Computed values

InLaS2 (R-3m); DFT-PBEsol; lowest zone-center optical phonon frequency (negative if imaginary) -49.30 cm-1
AlZr4In5 (P4/mmm); PET-OMAD-S (machine-learned potential); lowest zone-center optical phonon frequency (negative if imaginary) -34.63 cm-1
SrTiNiAs2 (I-4m2); DFT (r2SCAN); lowest zone-center optical phonon frequency (negative if imaginary) 85.80 cm-1
CuGa2S4 (P-3m1, No. 164); r2SCAN+rVV10; lowest zone-center optical phonon frequency (negative if imaginary) 36.80 cm-1